Calculated properties

At the ωB97M-V//ωB97X-D3(BJ) level, the gas-phase dissociative ionization e⁻ + BMe3(OH2) → BMe3⁺ + H2O + 2 e⁻ (remark: not checked against measurements) shows a 0 K thermochemical limit for the reaction of 9.84 eV.
According to CCSD(T)//ωB97X-D3(BJ), the gas-phase dissociative ionization e⁻ + GaH3(NHMe2) → GaH3 + HNMe2⁺ + 2 e⁻ (remark: not checked against measurements) has a 0 K thermochemical limit for the reaction of 9.40 eV.
According to r²SCAN-D4//ωB97X-D3(BJ), dissociative electron attachment to gas-phase VO2 yielding VO⁻ + O (remark: not checked against measurements) has a 0 K thermochemical limit for the reaction of 4.95 eV.
According to CCSD(T)//ωB97X-D3(BJ), the ionizing collision of an electron with a free BH(CO) molecule producing B(CO) + H⁺ + 2e (remark: not checked against measurements) has a 0 K thermochemical limit for the reaction of 17.95 eV.
According to B2GP-PLYP-D3(BJ)//ωB97X-D3(BJ), the gas-phase dissociative ionization e⁻ + TaCl4(OCH2CF3) → TaCl3(OCH2CF3) + Cl⁺ + 2 e⁻ (remark: not checked against measurements) has a 0 K thermochemical limit for the reaction of 16.86 eV.
According to ωB97M-V//ωB97X-D3(BJ), dissociative electron attachment to gas-phase FeI2(CO) yielding FeI(CO)⁻ + I (remark: not checked against measurements; spin-contaminated) has a 0 K thermochemical limit for the reaction of 0.77 eV.
At the PBE0-D3(BJ)//ωB97X-D3(BJ) level, the gas-phase electron-impact dissociative ionization e + MoCl4Br → MoCl4⁺ + Br + 2e (remark: not checked against measurements) shows a 0 K thermochemical limit for the reaction of 10.09 eV.
According to CCSD(T)//ωB97X-D3(BJ), the gas-phase dissociative ionization e⁻ + ZrCl(OEt) → Zr(OEt) + Cl⁺ + 2 e⁻ (remark: not checked against measurements; a ground state's spin is unsure) has a 0 K thermochemical limit for the reaction of 17.88 eV.
According to ωB97M-V//ωB97X-D3(BJ), the gas-phase dissociative ionization e⁻ + SiMe3(OEt) → SiMe2(OEt)⁺ + CH3 + 2 e⁻ (remark: not checked against measurements) has a 0 K thermochemical limit for the reaction of 9.81 eV.
At the B2GP-PLYP-D3(BJ)//ωB97X-D3(BJ) level, the electron-attachment-induced cleavage of vapor-phase FeF(CO)4 into neutral Fe(CO)4 and the atomic fluorine anion (remark: not checked against measurements; a ground state's spin is unsure; spin-contaminated) shows a 0 K thermochemical limit for the reaction of 0.41 eV.
At the PBE0-D3(BJ)//ωB97X-D3(BJ) level, the gas-phase dissociative electron attachment e⁻ + WPhCl5 → WCl5⁻ + Ph (remark: not checked against measurements) shows a 0 K thermochemical limit for the reaction of -1.84 eV.
According to B2GP-PLYP-D3(BJ)//ωB97X-D3(BJ), the electron-attachment-induced cleavage of vapor-phase BeF2 into neutral BeF and the atomic fluorine anion (remark: not checked against measurements) has a 0 K thermochemical limit for the reaction of 3.73 eV.
According to B2GP-PLYP-D3(BJ)//ωB97X-D3(BJ), the gas-phase dissociative electron attachment e⁻ + ZnH(NEt2) → ZnH⁻ + NEt2 (remark: not checked against measurements) has a 0 K thermochemical limit for the reaction of 2.38 eV.
According to PBE0-D3(BJ)//ωB97X-D3(BJ), dissociative electron attachment to gas-phase InCl2(NH2) yielding InCl(NH2)⁻ + Cl (remark: not checked against measurements) has a 0 K thermochemical limit for the reaction of 1.32 eV.
At the B2GP-PLYP-D3(BJ)//ωB97X-D3(BJ) level, electron ionization of gaseous PCl2(NCO) with neutral loss of PCl2 to leave NCO⁺ and 2 free electrons (remark: not checked against measurements) shows a 0 K thermochemical limit for the reaction of 15.35 eV.
According to B2GP-PLYP-D3(BJ)//ωB97X-D3(BJ), the gas-phase dissociative ionization e⁻ + NHiPr → (CH3)2CNH⁺ + H + 2 e⁻ (parent molecule: isopropylaminyl radical) (remark: not checked against measurements) has a 0 K thermochemical limit for the reaction of 9.96 eV.
According to B2GP-PLYP-D3(BJ)//ωB97X-D3(BJ), ion-pair production in the gas phase (e + SiF3(SH) → SiF3⁺ + SH⁻ + e) (remark: not checked against measurements) has a 0 K thermochemical limit for the reaction of 10.98 eV.
According to B2GP-PLYP-D3(BJ)//ωB97X-D3(BJ), the gas-phase dissociative electron attachment e⁻ + GaMe(NHMe) → Ga(NHMe) + CH3⁻ (remark: not checked against measurements) has a 0 K thermochemical limit for the reaction of 1.16 eV.
At the B2GP-PLYP-D3(BJ)//ωB97X-D3(BJ) level, dissociative electron attachment to gas-phase VO(NH2)3 yielding V(NH2)3⁻ + O (remark: not checked against measurements) shows a 0 K thermochemical limit for the reaction of 6.57 eV.
According to r²SCAN-D4//ωB97X-D3(BJ), the gas-phase dissociative electron attachment e⁻ + TiMeF → TiF⁻ + CH3 (remark: not checked against measurements) has a 0 K thermochemical limit for the reaction of 1.88 eV.
At the PBE0-D3(BJ)//ωB97X-D3(BJ) level, the gas-phase dissociative ionization e⁻ + BMe2(OSiH3) → BMe2⁺ + SiH3O + 2 e⁻ (remark: not checked against measurements) shows a 0 K thermochemical limit for the reaction of 12.28 eV.
At the PBE0-D3(BJ)//ωB97X-D3(BJ) level, the gas-phase electron-impact dissociative ionization e + TeF3 → TeF2⁺ + F + 2e (remark: not checked against measurements) shows a 0 K thermochemical limit for the reaction of 12.45 eV.
At the CCSD(T)//ωB97X-D3(BJ) level, the gas-phase dissociative electron attachment e⁻ + C2H5Cl → CH3CHCl⁻ + H (parent molecule: chloroethane) (remark: not checked against measurements) shows a 0 K thermochemical limit for the reaction of 3.60 eV.
At the r²SCAN-D4//ωB97X-D3(BJ) level, electron ionization of gaseous W(PF3)3 with neutral loss of W(PF3)2 to leave PF3⁺ and 2 free electrons (remark: not checked against measurements) shows a 0 K thermochemical limit for the reaction of 14.02 eV.
At the B2GP-PLYP-D3(BJ)//ωB97X-D3(BJ) level, the gas-phase dissociative electron attachment e⁻ + SiHMe(OEt) → SiMe(OEt) + H⁻ (remark: not checked against measurements) shows a 0 K thermochemical limit for the reaction of 1.75 eV.
At the B2GP-PLYP-D3(BJ)//ωB97X-D3(BJ) level, the gas-phase dissociative electron attachment e⁻ + (COF)2 → FCO⁻ (much stretched) + FCO (parent molecule: oxalyl fluoride) (remark: not checked against measurements) shows a 0 K thermochemical limit for the reaction of 1.24 eV.
According to r²SCAN-D4//ωB97X-D3(BJ), the ionizing collision of an electron with a free WCl3Br2 molecule producing WCl2Br2 + Cl⁺ + 2e (remark: not checked against measurements) has a 0 K thermochemical limit for the reaction of 15.89 eV.
At the ωB97M-V//ωB97X-D3(BJ) level, the gas-phase dissociative electron attachment e⁻ + GeH3(SiMe3) → GeH3 + SiMe3⁻ (remark: not checked against measurements) shows a 0 K thermochemical limit for the reaction of 2.35 eV.
According to ωB97M-V//ωB97X-D3(BJ), the gas-phase ion-pair formation e⁻ + VCl3(NMe2) → VCl2(NMe2)⁺ + Cl⁻ + e⁻ (remark: not checked against measurements; spin-contaminated) has a 0 K thermochemical limit for the reaction of 7.78 eV.
According to PBE0-D3(BJ)//ωB97X-D3(BJ), the gas-phase dissociative electron attachment e⁻ + SiMe2(NiPr2) → SiMe(NiPr2)⁻ + CH3 (remark: not checked against measurements) has a 0 K thermochemical limit for the reaction of 2.22 eV.
At the CCSD(T)//ωB97X-D3(BJ) level, the gas-phase dissociative electron attachment e⁻ + SnMeF2 → SnF2⁻ + CH3 (remark: not checked against measurements) shows a 0 K thermochemical limit for the reaction of -0.34 eV.
According to B2GP-PLYP-D3(BJ)//ωB97X-D3(BJ), dissociative electron attachment to gas-phase H2SO4 yielding HOSO3⁻ + H (parent molecule: sulfuric acid) (remark: not checked against measurements) has a 0 K thermochemical limit for the reaction of -0.18 eV.